Task: estimate the a fit to the RPA's screening (on r²SCAN's bands) result for La3SbS6 [Cmc21].
Answer: inverse screening radius 1.24 Å⁻¹

Q: What does HSE06, as a correction to r²SCAN+rVV10 give for the (0001) surface plane of Mg2TeBr2 [R-3m, No. 166]?
A: The HSE06 ionisation potential (IP) is 5.42 eV and the electron affinity χ of the lowest-energy surface calculated with HSE06 is 3.25 eV.